formula & symmetry & system & functional & remark & surface energy γ [J/m²] \\
\hline
PdFeOTe(101) surface & P4/nmm & d_slab = 3.5 Å & PBEsol+SOC & doubtful: the cells may differ in a second way, such as a distortion that only some of them made, so their differences needn't come from the stated change & 0.61 \\
SrCu(112̄0) surface & R3̄m & d_slab = 8.5 Å & r²SCAN+SOC & doubtful: it includes the strain energy of another functional's geometry & 0.65 \\
LaYO4 & Cm & (010) surface, 5.9 Å film & r²SCAN & - & 1.20 \\
Pt2Au3 & R-3m & (10-11) surface, 4.9 Å film & GGA-PBEsol & - & 1.50 \\